Calculated properties

LaF3(0001), ligand transfer F* + Hacac → acac* + HF, which hands acac to a top La atom (originally bonded to 9 F), 1.33 nm² slab cell by HSE06-D3(BJ)//r2SCAN+rVV10 (remark: r2SCAN+rVV10 missed its lab check on barriers; a higher saddle may lie on the way; a lower path may exist; other bonds change too) => barrier height measured from the adsorbed state 0.93 eV, transition-state energy vs. reactants at infinite separation -0.35 eV, reverse reaction barrier with the products still adsorbed 0.20 eV
AlN (wurtzite), Sc content 33.3% of cation sites, (0001)-oriented film at +1% biaxial strain, single Al32Sc16N48 special quasirandom structure, monodomain by r2SCAN+rVV10 => piezoelectric tensor component e33 at fixed internal coordinates -0.43 C/m2, internal-strain part of the piezoelectric stress constant e33 3.33 C/m2, clamped-ion elastic stiffness constant c33 350 GPa
TiSi2 (#70), free-standing (001) slab, 1.07 nm thick,, axes a, b, c in increasing length, film of 5 atomic layers with an ordered O adsorbate layer of 5.1 atoms per nm² on top, conduction along [1-10] at 300 K by PBEsol on rescaled r2SCAN geometries (remark: not checked against measurements) => Sharvin conductance per unit width with E_F shifted by -0.2 eV 5.29 G₀/nm, Sharvin conductance per unit width with E_F shifted by -0.1 eV 5.62 G₀/nm, Sharvin conductance per unit width with E_F shifted by +0.1 eV 5.28 G₀/nm, Sharvin conductance per unit width with E_F shifted by +0.2 eV 5.97 G₀/nm
M-phase (P21/c) HfO2 (-111) film with 5 layers of metal ions and vacuum on both sides, adsorbate density 1 HF/44 Å² on each face by r2SCAN on r2SCAN+rVV10 geometries (remark: not checked against measurements) => surface energy (mean of both faces, relative to the crystal and free HF at 0 K) 0.5 J/m^2, ΔE vs. bulk m-phase (P21/c) and free HF at 0 K 134.7 meV per cation, average adsorption energy E_ads per HF molecule, referenced to the clean slab (negative if favourable) -2.085 eV
Ni3Si (Pm-3m), interstitial O, under 1 bar each of H2O and H2, if no compound forms by RPBE on rescaled r2SCAN geometries (remark: not checked against measurements) => log10 of the oxygen solubility (atoms per host atom) at 100 °C -49.1, log10 of the oxygen solubility (atoms per host atom) at 400 °C -28.2, log10 of the oxygen solubility (atoms per host atom) at 800 °C -18.3
SiC (P63mc), 4H polytype, in shear on (10-11) along [-12-10], other stresses relaxed by r2SCAN meta-GGA => small-strain shear modulus 207 GPa
a Si dangling bond (backed by three C) near the interface of nitrided SiO2 on the polar faces of 4H-SiC, 0.7 Å into the 4H-SiC from interface 1, the Si face, (0001), of 4H-SiC against nitrided SiO2, Fermi level at the VBM of 4H-SiC, against H2 molecules by r2SCAN meta-GGA (remark: one site in one model; not checked against measurements) => defect formation energy at charge +1, measured from the H-passivated configuration of the site 0.49 eV, defect formation energy at charge 0, measured from the H-passivated configuration of the site 1.55 eV, defect formation energy at charge -1, measured from the H-passivated configuration of the site 3.99 eV
2×1-reconstructed (100) face of germanium with one hydrogen atom chemisorbed on every dimer atom, band of the symmetric C-H stretch of CH3 bonded to N (6 modes per cell) at the reacting site after the step Ge-H* + Hf(NMe2)4 → Ge-Hf(NMe2)3* + HNMe2, 1.3 nm² per periodic cell by GGA-PBEsol (remark: the product may have lower forms) => ⟨d⟩ of the stretching bonds 1.112 angstrom